{"compound": "amorphous In-Ga-Zn-O (In:Ga:Zn = 1:4:1)", "system": "O atom (neighbours Ga at 1.84 Å (which has 4 O), Ga at 1.87 Å (5 O), In at 2.19 Å (5 O)), undefected host, quenched structure no. 4, broadening width 1 eV, energies corrected to reproduce the experimental peak in ZnO", "method": "LAK with a full core hole on r2SCAN geometries", "remark": "not checked against measurements; a learned potential made the glass", "peak cross-section of the O K-edge absorption (1st of 4 peaks) [Mb]": 1.05, "peak cross-section of the O K-edge absorption (2nd of 4 peaks) [Mb]": 0.79, "peak cross-section of the O K-edge absorption (3rd of 4 peaks) [Mb]": 0.61, "peak cross-section of the O K-edge absorption (4th of 4 peaks) [Mb]": 0.41}
{"compound": "amorphous Ga-Zn oxide (Ga:Zn = 1:1)", "system": "O atom (neighbours Ga at 1.89 Å (which has 4 O), Ga at 1.94 Å (5 O), Zn at 1.99 Å (3 O), Zn at 2.18 Å (4 O); 2.5 Å from the defect) at an O vacancy (charge 0; the missing O was bonded to 1 Ga and 3 Zn; nearest metals Zn at 1.5 Å, Ga at 1.7 Å, Zn at 1.8 Å, Zn at 2.5 Å and Ga at 3.3 Å), 1 eV broadening, energy scale calibrated to ZnO's measured peak", "method": "r2SCAN with a full core hole", "remark": "not checked against measurements; a learned potential made the glass", "peak cross-section of the O K-edge absorption (1st of 3 peaks) [Mb]": 1.20, "peak cross-section of the O K-edge absorption (2nd of 3 peaks) [Mb]": 0.92, "peak cross-section of the O K-edge absorption (3rd of 3 peaks) [Mb]": 0.52}
{"compound": "amorphous Ga-Zn-O with Ga:Zn = 1:5", "system": "O atom (neighbours Ga at 1.85 Å (which has 4 O), Zn at 1.91 Å (4 O), Zn at 1.98 Å (4 O), Zn at 2.40 Å (4 O)), undefected host, quenched structure no. 5, broadening width 1 eV, energies corrected to reproduce the experimental peak in ZnO", "method": "LAK with a full core hole on r2SCAN geometries", "remark": "not checked against measurements; a learned potential made the glass", "peak cross-section of the O K-edge absorption (1st of 4 peaks) [Mb]": 1.16, "peak cross-section of the O K-edge absorption (2nd of 4 peaks) [Mb]": 0.73, "peak cross-section of the O K-edge absorption (3rd of 4 peaks) [Mb]": 0.52, "peak cross-section of the O K-edge absorption (4th of 4 peaks) [Mb]": 0.41}
{"compound": "low-density amorphous structure of InGaZnO4 at 4.75 grams per cubic centimetre", "system": "O atom (neighbours Ga at 1.83 Å (which has 4 O), Ga at 1.93 Å (5 O), Ga at 1.99 Å (5 O); 2.71 Å from the defect) at an O vacancy (charge +2; the missing O was bonded to 1 In and 2 Ga; nearest metals In at 2.0 Å, Ga at 2.7 Å, Ga at 3.0 Å, Ga at 3.2 Å and Ga at 3.7 Å), 1 eV broadening applied, energy calibrant: measured ZnO peak", "method": "r2SCAN with half a core hole", "remark": "not checked against measurements; a learned potential made the glass; includes a lasting rearrangement of the glass", "peak cross-section of the O K-edge absorption (1st of 3 peaks) [Mb]": 1.22, "peak cross-section of the O K-edge absorption (2nd of 3 peaks) [Mb]": 0.87, "peak cross-section of the O K-edge absorption (3rd of 3 peaks) [Mb]": 0.86}
{"compound": "amorphous In-Ga-Zn-O (In:Ga:Zn = 1:1:4)", "system": "O atom (neighbours Ga at 1.87 Å (which has 4 O), Ga at 1.91 Å (5 O), Zn at 2.02 Å (4 O)), undefected host, quenched structure no. 6, broadening width 1 eV, energies corrected to reproduce the experimental peak in ZnO", "method": "r2SCAN with a full core hole", "remark": "not checked against measurements; a learned potential made the glass", "peak cross-section of the O K-edge absorption (1st of 2 peaks) [Mb]": 1.20, "peak cross-section of the O K-edge absorption (2nd of 2 peaks) [Mb]": 0.52}
{"compound": "amorphous Ga-Zn oxide (Ga:Zn = 2:1)", "system": "O atom (neighbours Ga at 1.84 Å (which has 4 O), Ga at 1.84 Å (4 O), Zn at 2.05 Å (4 O); 2.13 Å from the defect) at an O vacancy (charge +2; the missing O was bonded to 1 Ga and 2 Zn; nearest metals Ga at 1.9 Å, Zn at 2.9 Å, Ga at 2.9 Å, Zn at 3.0 Å and Zn at 3.1 Å), 1 eV broadening, energy scale calibrated to ZnO's measured peak", "method": "r2SCAN with half a core hole", "remark": "not checked against measurements; a learned potential made the glass", "peak cross-section of the O K-edge absorption (1st of 3 peaks) [Mb]": 0.92, "peak cross-section of the O K-edge absorption (2nd of 3 peaks) [Mb]": 1.13, "peak cross-section of the O K-edge absorption (3rd of 3 peaks) [Mb]": 0.73}
{"compound": "amorphous In-Ga-Zn oxide (In:Ga:Zn = 1:3:2)", "system": "O atom (neighbours Ga at 1.85 Å (which has 4 O), Zn at 1.90 Å (4 O), Zn at 1.91 Å (4 O)), defect-free, quenched sample 6, 1 eV broadening, energy scale calibrated to ZnO's measured peak", "method": "r2SCAN with half a core hole", "remark": "not checked against measurements; a learned potential made the glass", "peak cross-section of the O K-edge absorption (1st of 5 peaks) [Mb]": 1.39, "peak cross-section of the O K-edge absorption (2nd of 5 peaks) [Mb]": 0.95, "peak cross-section of the O K-edge absorption (3rd of 5 peaks) [Mb]": 0.50, "peak cross-section of the O K-edge absorption (4th of 5 peaks) [Mb]": 0.54, "peak cross-section of the O K-edge absorption (5th of 5 peaks) [Mb]": 0.52}
{"compound": "amorphous In-Ga-Zn-O (In:Ga:Zn = 10:1:1)", "system": "O atom (neighbours Ga at 1.84 Å (which has 4 O), In at 2.02 Å (6 O), In at 2.10 Å (6 O); 2.98 Å from the defect) at an O vacancy (charge 0; the missing O was bonded to 2 Ga and 1 Zn; nearest metals Ga at 1.5 Å, Ga at 1.7 Å, Zn at 2.1 Å, Ga at 3.2 Å and In at 3.5 Å), 1 eV broadening applied, energy calibrant: measured ZnO peak", "method": "r2SCAN with half a core hole", "remark": "not checked against measurements; a learned potential made the glass; it may ionize in a larger cell", "peak cross-section of the O K-edge absorption (1st of 3 peaks) [Mb]": 1.02, "peak cross-section of the O K-edge absorption (2nd of 3 peaks) [Mb]": 0.94, "peak cross-section of the O K-edge absorption (3rd of 3 peaks) [Mb]": 0.91}
{"compound": "amorphous In-Ga-Zn oxide (In:Ga:Zn = 5:1:3)", "system": "O atom (neighbours Ga at 1.79 Å (which has 4 O), Zn at 1.92 Å (5 O), In at 2.20 Å (6 O)), defect-free, quenched sample 5, 1 eV broadening, energy scale calibrated to ZnO's measured peak", "method": "r2SCAN with a full core hole", "remark": "not checked against measurements; a learned potential made the glass", "peak cross-section of the O K-edge absorption (1st of 2 peaks) [Mb]": 1.07, "peak cross-section of the O K-edge absorption (2nd of 2 peaks) [Mb]": 0.72}
{"compound": "amorphous In-Zn-O with In:Zn = 1:3", "system": "O atom (neighbours Zn at 1.89 Å (which has 4 O), Zn at 1.93 Å (4 O), Zn at 2.09 Å (4 O), In at 2.11 Å (5 O)), undefected host, quenched structure no. 6, broadening width 1 eV, energies corrected to reproduce the experimental peak in ZnO", "method": "r2SCAN with half a core hole", "remark": "not checked against measurements; a learned potential made the glass", "peak cross-section of the O K-edge absorption (1st of 4 peaks) [Mb]": 0.91, "peak cross-section of the O K-edge absorption (2nd of 4 peaks) [Mb]": 1.02, "peak cross-section of the O K-edge absorption (3rd of 4 peaks) [Mb]": 0.68, "peak cross-section of the O K-edge absorption (4th of 4 peaks) [Mb]": 0.50}
{"compound": "amorphous Ga-Zn oxide (Ga:Zn = 1:2)", "system": "O atom (neighbours Ga at 1.81 Å (which has 4 O), Zn at 1.88 Å (4 O), Zn at 2.06 Å (5 O)), defect-free, quenched sample 6, rearranged to a lower form, 1 eV broadening, energy scale calibrated to ZnO's measured peak", "method": "r2SCAN with half a core hole", "remark": "not checked against measurements; a learned potential made the glass", "peak cross-section of the O K-edge absorption (1st of 3 peaks) [Mb]": 1.10, "peak cross-section of the O K-edge absorption (2nd of 3 peaks) [Mb]": 0.74, "peak cross-section of the O K-edge absorption (3rd of 3 peaks) [Mb]": 0.57}
{"compound": "amorphous In-Ga-Zn-O (In:Ga:Zn = 3:1:1)", "system": "O atom (neighbours Zn at 1.93 Å (which has 4 O), In at 2.08 Å (5 O), In at 2.09 Å (5 O)), undefected host, quenched structure no. 8, broadening width 1 eV, energies corrected to reproduce the experimental peak in ZnO", "method": "r2SCAN with half a core hole", "remark": "not checked against measurements; a learned potential made the glass", "peak cross-section of the O K-edge absorption (1st of 3 peaks) [Mb]": 1.16, "peak cross-section of the O K-edge absorption (2nd of 3 peaks) [Mb]": 0.74, "peak cross-section of the O K-edge absorption (3rd of 3 peaks) [Mb]": 0.52}
{"compound": "amorphous In-Ga-Zn-O (In:Ga:Zn = 3:2:1)", "system": "O atom (of a hydroxyl; neighbours Zn at 2.05 Å (which has 5 O), In at 2.16 Å (6 O), In at 2.63 Å (6 O); H at 0.975 Å; 0.97 Å from the defect) at interstitial H (charge +1; as a hydroxyl; nearest metals Zn at 2.4 Å, Ga at 2.5 Å, In at 2.6 Å, In at 2.9 Å and Ga at 3.0 Å), 1 eV broadening applied, energy calibrant: measured ZnO peak", "method": "r2SCAN with half a core hole", "remark": "not checked against measurements; a learned potential made the glass", "peak cross-section of the O K-edge absorption (1st of 2 peaks) [Mb]": 0.82, "peak cross-section of the O K-edge absorption (2nd of 2 peaks) [Mb]": 1.39}
{"compound": "amorphous In-Zn-O with In:Zn = 5:1", "system": "mean spectrum of 8 random O atoms, undefected host, quenched structure no. 3, broadening width 1 eV, energies corrected to reproduce the experimental peak in ZnO", "method": "LAK with a full core hole on r2SCAN geometries", "remark": "not checked against measurements; a learned potential made the glass", "peak cross-section of the O K-edge absorption (1st of 2 peaks) [Mb]": 0.90, "peak cross-section of the O K-edge absorption (2nd of 2 peaks) [Mb]": 0.68}
{"compound": "amorphous In-Ga-Zn oxide (In:Ga:Zn = 2:3:1)", "system": "O atom (neighbours Zn at 2.00 Å (which has 5 O), Zn at 2.02 Å (5 O), In at 2.14 Å (6 O), In at 2.21 Å (6 O)), defect-free, quenched sample 5, 1 eV broadening, energy scale calibrated to ZnO's measured peak", "method": "LAK with a full core hole on r2SCAN geometries", "remark": "not checked against measurements; a learned potential made the glass", "peak cross-section of the O K-edge absorption (1st of 3 peaks) [Mb]": 0.70, "peak cross-section of the O K-edge absorption (2nd of 3 peaks) [Mb]": 0.87, "peak cross-section of the O K-edge absorption (3rd of 3 peaks) [Mb]": 0.58}
{"compound": "amorphous In-Ga-O with In:Ga = 1:1", "system": "O atom (neighbours In at 2.02 Å (which has 5 O), In at 2.08 Å (6 O), In at 2.09 Å (5 O)), undefected host, quenched structure no. 6, broadening width 1 eV, energies corrected to reproduce the experimental peak in ZnO", "method": "LAK with a full core hole on r2SCAN geometries", "remark": "not checked against measurements; a learned potential made the glass", "peak cross-section of the O K-edge absorption (1st of 3 peaks) [Mb]": 1.14, "peak cross-section of the O K-edge absorption (2nd of 3 peaks) [Mb]": 0.63, "peak cross-section of the O K-edge absorption (3rd of 3 peaks) [Mb]": 0.81}
{"compound": "amorphous In-Ga-Zn-O (In:Ga:Zn = 2:1:1)", "system": "O atom (of a hydroxyl; neighbours Ga at 1.87 Å (which has 4 O), In at 2.17 Å (6 O); H at 0.983 Å; 0.98 Å from the defect) at interstitial H (charge +1; as a hydroxyl; nearest metals Ga at 2.3 Å, In at 2.6 Å, In at 2.8 Å, Ga at 3.1 Å and In at 3.2 Å), 1 eV broadening applied, energy calibrant: measured ZnO peak", "method": "r2SCAN with half a core hole", "remark": "not checked against measurements; a learned potential made the glass; includes a lasting rearrangement of the glass", "peak cross-section of the O K-edge absorption (1st of 2 peaks) [Mb]": 1.45, "peak cross-section of the O K-edge absorption (2nd of 2 peaks) [Mb]": 1.17}
{"compound": "amorphous In-Ga-Zn-O (In:Ga:Zn = 1:1:2)", "system": "O atom (neighbours Ga at 1.83 Å (which has 4 O), Zn at 2.07 Å (4 O), In at 2.16 Å (6 O), In at 2.29 Å (6 O)), undefected host, quenched structure no. 8, broadening width 1 eV, energies corrected to reproduce the experimental peak in ZnO", "method": "r2SCAN with half a core hole", "remark": "not checked against measurements; a learned potential made the glass", "peak cross-section of the O K-edge absorption (1st of 4 peaks) [Mb]": 0.98, "peak cross-section of the O K-edge absorption (2nd of 4 peaks) [Mb]": 1.61, "peak cross-section of the O K-edge absorption (3rd of 4 peaks) [Mb]": 0.82, "peak cross-section of the O K-edge absorption (4th of 4 peaks) [Mb]": 0.38}
{"compound": "amorphous In-Ga-Zn-O (In:Ga:Zn = 2:1:3)", "system": "O atom (neighbours Zn at 1.93 Å (which has 3 O), Zn at 1.99 Å (4 O), Zn at 2.03 Å (4 O), Zn at 2.04 Å (4 O)), undefected host, quenched structure no. 7, broadening width 1 eV, energies corrected to reproduce the experimental peak in ZnO", "method": "LAK with a full core hole on r2SCAN geometries", "remark": "not checked against measurements; a learned potential made the glass", "peak cross-section of the O K-edge absorption (1st of 3 peaks) [Mb]": 1.09, "peak cross-section of the O K-edge absorption (2nd of 3 peaks) [Mb]": 0.82, "peak cross-section of the O K-edge absorption (3rd of 3 peaks) [Mb]": 0.48}
{"compound": "amorphous In-Ga-Zn-O (In:Ga:Zn = 1:2:1)", "system": "O atom (neighbours Zn at 1.97 Å (which has 5 O), In at 2.06 Å (5 O), In at 2.12 Å (6 O)), undefected host, quenched structure no. 7, broadening width 1 eV, energies corrected to reproduce the experimental peak in ZnO", "method": "LAK with a full core hole on r2SCAN geometries", "remark": "not checked against measurements; a learned potential made the glass", "peak cross-section of the O K-edge absorption (1st of 3 peaks) [Mb]": 0.84, "peak cross-section of the O K-edge absorption (2nd of 3 peaks) [Mb]": 0.58, "peak cross-section of the O K-edge absorption (3rd of 3 peaks) [Mb]": 0.44}
{"compound": "amorphous Ga-Zn-O with Ga:Zn = 5:1", "system": "O atom (neighbours Ga at 1.82 Å (which has 4 O), Ga at 1.84 Å (4 O), Zn at 2.00 Å (3 O)), undefected host, quenched structure no. 6, broadening width 1 eV, energies corrected to reproduce the experimental peak in ZnO", "method": "r2SCAN with half a core hole", "remark": "not checked against measurements; a learned potential made the glass", "peak cross-section of the O K-edge absorption (1st of 4 peaks) [Mb]": 1.11, "peak cross-section of the O K-edge absorption (2nd of 4 peaks) [Mb]": 1.32, "peak cross-section of the O K-edge absorption (3rd of 4 peaks) [Mb]": 0.69, "peak cross-section of the O K-edge absorption (4th of 4 peaks) [Mb]": 0.36}
{"compound": "amorphous In-Ga-Zn-O (In:Ga:Zn = 2:1:2)", "system": "O atom (neighbours Zn at 1.91 Å (which has 4 O), Ga at 1.94 Å (5 O), Ga at 1.97 Å (5 O), Zn at 2.25 Å (5 O)), undefected host, quenched structure no. 6, broadening width 1 eV, energies corrected to reproduce the experimental peak in ZnO", "method": "r2SCAN with half a core hole", "remark": "not checked against measurements; a learned potential made the glass", "peak cross-section of the O K-edge absorption (1st of 2 peaks) [Mb]": 1.18, "peak cross-section of the O K-edge absorption (2nd of 2 peaks) [Mb]": 1.06}
{"compound": "amorphous In-Zn-O with In:Zn = 2:1", "system": "O atom (neighbours Zn at 1.89 Å (which has 4 O), In at 2.16 Å (6 O), In at 2.21 Å (6 O)), undefected host, quenched structure no. 6, broadening width 1 eV, energies corrected to reproduce the experimental peak in ZnO", "method": "r2SCAN with half a core hole", "remark": "not checked against measurements; a learned potential made the glass", "peak cross-section of the O K-edge absorption (1st of 3 peaks) [Mb]": 1.16, "peak cross-section of the O K-edge absorption (2nd of 3 peaks) [Mb]": 0.68, "peak cross-section of the O K-edge absorption (3rd of 3 peaks) [Mb]": 0.71}
{"compound": "amorphous In-Ga-O with In:Ga = 1:2", "system": "O atom (neighbours Ga at 1.82 Å (which has 4 O), In at 2.11 Å (6 O), In at 2.14 Å (6 O); 3.88 Å from the defect) at an O vacancy (charge 0; the missing O was bonded to 1 In and 2 Ga; nearest metals Ga at 1.6 Å, Ga at 1.8 Å, In at 2.2 Å, Ga at 3.2 Å and Ga at 3.5 Å), 1 eV broadening applied, energy calibrant: measured ZnO peak", "method": "r2SCAN with a full core hole", "remark": "not checked against measurements; a learned potential made the glass", "peak cross-section of the O K-edge absorption (1st of 3 peaks) [Mb]": 1.16, "peak cross-section of the O K-edge absorption (2nd of 3 peaks) [Mb]": 0.81, "peak cross-section of the O K-edge absorption (3rd of 3 peaks) [Mb]": 0.80}